free-standing (011) slab of monoclinic (P21/c) ZrO₂ with 8 cation layers, H₂O coverage of 2 per 38 Å² on each side; r2SCAN+rVV10 (remark: not checked against measurements); mean surface M–(μ_3-O) bond distance: 2.10 Å; Bader partial charge averaged over surface oxygen atoms bridging 3 cations: -1.32 e; ⟨M–OH⟩ bond length for surface OH on 1 metal center: 2.00 Å; average Bader charge on surface OH species coordinated to 1 metal atom: -0.67 e; ⟨M–OH⟩ bond length for surface OH shared by 2 metal centers: 2.15 Å; avg. OH Bader charge (at the surface, bound to 2 cations): -0.68 e
freestanding (111)-oriented film of cubic HfO₂ (P-43m, 5 cation layers thick), bare surfaces, constrained to its original symmetry; r2SCAN+rVV10 (remark: not checked against measurements; keeps its phase only while its symmetry is held); mean bond length of oxygen with 3 cation neighbours on the face of higher vacuum level E_vac: 2.21 Å; mean net atomic charge from Bader analysis for oxygen bonded to 3 cations at the surface with the higher vacuum energy level: -1.35 e; mean bond length of oxygen with 4 cation neighbours on the face of higher vacuum level E_vac: 2.19 Å; mean net atomic charge from Bader analysis for oxygen bonded to 4 cations at the surface with the higher vacuum energy level: -1.34 e